Experiment gives BeS (F-43m) a formation enthalpy of -56.1 kcal/mol (298 K).
Task: estimate the rVV10 result for B3 BeS.
Answer: formation energy -1.2 eV per atom

Q: What does mBEEF give for Ti6ZnAs2 (space group P-62m)?
A: The formation energy is -0.6 eV per atom.

Task: estimate the MACE-MPA-0 (machine-learned potential) result for MnPSe (space group Pmn2₁, #31) (remark: doubtful: it relaxed to a cell whose proportions differ from the given one's by over 8%).
Answer: formation energy -0.3 eV per atom

Q: What does r2SCAN+SOC give for ZrAsSe (space group Immm, #71)?
A: The formation energy is -1.3 eV per atom.

Task: estimate the DFT-r2SCAN result for SrZrV₂O₈ (space group P3̄m1, #164).
Answer: formation energy -3.0 eV per atom

Task: estimate the DFT (LDA) result for NbRuCu₄ (space group F4̄3m, #216).
Answer: formation energy 0.0 eV per atom

Q: What does SG4 give for RbKSb2S4 (space group C2)?
A: The formation energy is -0.7 eV per atom.

Q: What does DFT-PBEsol give for FeMo₅Ge₂ (space group P4̄m2, #115)?
A: The formation energy is -0.1 eV per atom.

Task: estimate the optB86b-vdW result for Nb₄Mo₃Pt (space group Pmmm, #47) (remark: doubtful: it includes the strain energy of another functional's geometry).
Answer: formation energy -0.2 eV per atom

Q: What does DFT-r2SCAN give for Li3SbSe2Te2 (space group Cmm2)?
A: The formation energy is -0.7 eV per atom.

Task: estimate the AM05 result for LiCuAl2O4 (space group R-3m) (1 + 1 superlattice) (remark: doubtful: it includes the strain energy of another functional's geometry).
Answer: formation energy -2.3 eV per atom

Q: What does PET-OMat-S (machine-learned potential) give for PdIn₂ (space group I4/mcm, #140)?
A: The formation energy is -0.4 eV per atom.